| Compound | Symmetry | System | Theory | Remark | Result |
|---|---|---|---|---|---|
| NbW2Si6 | No. 69 | - | PBEsol+DMFT | - | calculated E_g 0.00 eV |
| PdZr | No. 129 | - | PBEsol+SOC | - | volume 18.1 Å³ per atom |
| SnAgCsCl6 | No. 149 | +4.5% shear deformation between [11-20] and [1-100] | GW (G0W0@HSE06) | - | calculated E_g 4.89 eV |
| GaB2P3 | No. 156 | under 8 GPa pressure | PBEsol | - | volume 13.3 Å³ per atom |
| InAlPBi | No. 26 | - | HSE06 | doubtful: it includes the strain energy of another functional's geometry | E_form -0.19 eV atom⁻¹ |
| AuPtRuV | No. 47 | (100)-plane biaxial strain: -3% | PBEsol+SOC | - | calculated E_g 0.00 eV |
| VMg3O4 | No. 13 | (100)-plane biaxial strain: -2.4% | PBEsol | - | maximum site-projected spin moment 1.902 μB; avg. in-plane stress (+ = tension) -9.030 GPa |
| YAlO3 | Pnma | -1.2% uniaxial strain along [100] | PBEsol | without LO-TO splitting | maximum zone-center phonon frequency (no LO-TO splitting) 724 cm^-1 |